| Crystal | Space group | Case | Functional | Remark | Result |
|---|---|---|---|---|---|
| (100)-oriented Sn₃IrLa surface | I4mm, #107 | slab thickness = 9.5 Å | optPBE-vdW | doubtful | density of states N(E) averaged over approximately EF ± 0.2 eV 0.477 states/eV per atom |
| HfScP₂ | I4₁/amd, #141 | - | optB86b-vdW | - | density of states N(E) averaged over approximately EF ± 0.2 eV 0.342 states/eV per atom |
| (0001)-oriented AlPd₂Sc₄ surface | R3̄m, #166 | slab thickness = 22.0 Å | MS-B86bl | doubtful: the cell isn't fully relaxed | density of states N(E) averaged over approximately EF ± 0.2 eV 0.681 states/eV per atom |
| Al₂Ti₂Hf | - | (100) thin film, thickness t ≈ 7 Å (ordered-cell indices), Ga substitution at the outermost Al sites | DFT-PBEsol | - | density of states N(E) averaged over approximately EF ± 0.2 eV 1.224 states/eV per atom |
| In₅AgLa₆ | - | (010) thin film, parent-cubic {110} orientation, thickness of about 8 Å, with replacement of the outermost indium by gallium | DFT-PBEsol | - | density of states N(E) averaged over approximately EF ± 0.2 eV 1.139 states/eV per atom |
| (001)-oriented ZrYGe surface | I4/mmm, #139 | slab thickness = 7.9 Å | r2SCAN+SOC | - | density of states N(E) averaged over approximately EF ± 0.2 eV 0.967 states/eV per atom |
| Mg5Pd4In4 | I4/m | (110) surface, 8.6 Å film | DFT-r2SCAN | doubtful | density of states N(E) averaged over approximately EF ± 0.2 eV 0.335 states/eV per atom |
| (101)-oriented Ti₃Sb surface | I4/mcm, #140 | slab thickness = 9.3 Å | HISS | - | density of states N(E) averaged over approximately EF ± 0.2 eV 0.521 states/eV per atom |
| PdSrSb | I4₁md, #109 | - | DFT-r2SCAN | - | density of states N(E) averaged over approximately EF ± 0.2 eV 0.398 states/eV per atom |
| (112̄0)-oriented CuO₂Br surface | R3̄m, #166 | slab thickness = 6.3 Å | DFT (LDA) | - | density of states N(E) averaged over approximately EF ± 0.2 eV 0.629 states/eV per atom; highest spin magnetic moment among all atomic sites 0.001 μB |
| LuHCl | R3̄m, #166 | 2D slab, 3-layer | r2SCAN+D3(BJ) | - | density of states N(E) averaged over approximately EF ± 0.2 eV 0.130 states/eV per atom |
| Al₃Ni₂CoRu₂ | R3m, #160 | - | BLYP | - | density of states N(E) averaged over approximately EF ± 0.2 eV 0.770 states/eV per atom; DOS spin polarization near EF -54.07 %; highest spin magnetic moment among all atomic sites 1.681 μB |
| (112̄0)-oriented AlHf₂N surface | R3̄m, #166 | slab thickness = 6.3 Å | DFT-PBEsol | - | density of states N(E) averaged over approximately EF ± 0.2 eV 0.579 states/eV per atom |
| WTaO₄ | - | (100) thin film, thickness ≈ 8 Å, indexed as {001} in the underlying tetragonal cell, Mo substituted for the outermost Ta | DFT-PBEsol | - | density of states N(E) averaged over approximately EF ± 0.2 eV 0.287 states/eV per atom |
| (110)-oriented Pt₂Nb surface | I4/mmm, #139 | slab thickness = 9.6 Å | TASK | - | density of states N(E) averaged over approximately EF ± 0.2 eV 0.496 states/eV per atom |
| (001)-oriented Ti₅O₂ surface | C2/c, #15 | slab thickness = 13.4 Å | SOGGA | - | density of states N(E) averaged over approximately EF ± 0.2 eV 0.776 states/eV per atom |